Ge3 Hf1 Si1 W1 (No. 5) | PBEsol | R(589 nm) 51.51 % | refractive index at 589 nm 4.392 | Im(ñ) at 589 nm 2.674 | refractive index at 193 nm 1.681 | Im(ñ) at 193 nm 3.245
Mg4 Pd2 Sr1 (No. 136), gold atom occupying a palladium lattice site (Au_{Pd}), 1 out of 8 | HSE06 | substitutional energy 0.15 eV
scheelite SrWO4, lutetium atom occupying a strontium lattice site (Lu_{Sr}), 25% Lu doping | PBEsol | total magnetization of the cell 0.987 μ_B
Al3 Fe1 La3 Si2 (No. 189) | HISS | electronic density of states near the Fermi level (within about 0.2 eV) 0.317 states/eV per atom
In2Ga2S3Te (Pm), neutral Te-on-In antisite (6-fold site), 32-atom cell, from the pure elements | PBEsol (remark: doubtful: it relaxed to a cell whose proportions differ from the given one's by over 8%) | energy of formation 1.60 eV
ordered Ta0.8Nb0.2C, (001)-oriented film, ≈9 Å thick, Ta → V substitution at the outermost Ta sites | HSE06 | calculated bandgap 0.00 eV
Co1 Si1 Ti1 (No. 189), magnesium atom occupying a titanium lattice site (Mg_{Ti}), 11.1% Mg doping | PBEsol | R(589 nm) 55.13 % | refractive index at 589 nm 3.386 | Im(ñ) at 589 nm 3.308 | refractive index at 193 nm 1.861 | Im(ñ) at 193 nm 2.038
Sb3 Sc2 Y3 (No. 193), lutetium atom occupying an yttrium lattice site (Lu_{Y}), 1 out of 12 | r²SCAN | electronic density of states near the Fermi level (within about 0.4 eV) 0.757 states/eV per atom
ferroelectric LiNbO3 (R3c), In substituting for Li, 1 in 8 | TM (remark: doubtful: the moment doesn't fit the electron count, so bands are partly filled on this k-mesh) | total magnetization of the cell 0.741 μ_B | largest single-site spin moment (m_max) 0.140 μ_B
Mg1 Ni2 Zr1(010) (No. 38), 10.1 Å slab | r²SCAN | mean distance to the closest neighbouring atom 2.499 angstrom | distance between the top and bottom atomic planes of the slab 8.530 angstrom | shortest interatomic distance 2.377 angstrom
Ag3Cu3Pt (Cmcm) | r²SCAN | calculated density 11.57 g/cm3 | mean distance to the closest neighbouring atom 2.634 angstrom | a-axis lattice constant 3.962 angstrom | lattice parameter b 26.00 angstrom | c-axis length 3.955 angstrom | average distance between Cu and its 8 nearest neighbours 2.568 angstrom
BaSn2Te3 (Pmc21), (110) surface, 4.1 Å film | BEEF-vdW (remark: doubtful: it includes the strain energy of another functional's geometry) | γ_surf 0.23 J/m^2
Ag7 Au2 (No. 12) | r²SCAN | V/N 17.3 Å³/atom
Au1 K5 O2 Te1 (No. 123) | r²SCANh | calculated bandgap 2.23 eV
Cu3 Ga2 Y1 (No. 65), silver atom occupying a copper lattice site (Ag_{Cu}) (8-fold site), 1 out of 18 | r²SCAN+SOC (remark: doubtful: it includes the strain energy of another functional's geometry) | substitutional energy 0.50 eV
B1 ScN, palladium atom occupying a scandium lattice site (Pd_{Sc}), 1 out of 16 | r²SCAN | a-axis lattice constant 4.489 angstrom | mean distance between the dopant and its 6 nearest neighbours 2.294 angstrom | per-atom volume change ΔV/V_0 -0.599 %
RhTe6Br3 (R-3c), Se substituting for Te, 4.17% Se | HSE06+D3(BJ) | calculated maximum bandgap in the neighbourhood of the Fermi energy 1.763 eV | calculated gap between the highest occupied and lowest unoccupied levels 1.763 eV
Cu1 Sb2 Sn1 (No. 122) | r²SCAN | V/N 29.5 Å³/atom
In2GaAl3Sb6 (Pmm2), neutral Sb-on-Al antisite (site 1 of 2), 48-atom cell, from the pure elements | PET-MAD-S 1.6+D3(BJ) (machine-learned potential) | energy of formation 1.53 eV
Cu1 Sc1 Sr1 Te3(110) (No. 63), 12.1 Å slab | r²SCAN+rVV10 | electron affinity χ 3.73 eV
Ca2 Pd6 Sb1(100) (No. 12), 9.5 Å slab | r²SCAN | mean distance to the closest neighbouring atom 2.670 angstrom | distance between the top and bottom atomic planes of the slab 7.469 angstrom | shortest interatomic distance 2.539 angstrom
Al1 Cu2 Ti1 (No. 225), zirconium atom occupying a titanium lattice site (Zr_{Ti}), 1 out of 8 | WC | electronic density of states near the Fermi level (within about 0.4 eV) 0.449 states/eV per atom
FePt2Ni6 (C2/m), (001) surface, 14.4 Å film | HSE06 (remark: doubtful: it includes the strain energy of another functional's geometry) | γ_surf 1.73 J/m^2
At1 Ba2 N2(010) (No. 15), 8.8 Å slab | rev-vdW-DF2 | calculated bandgap 0.32 eV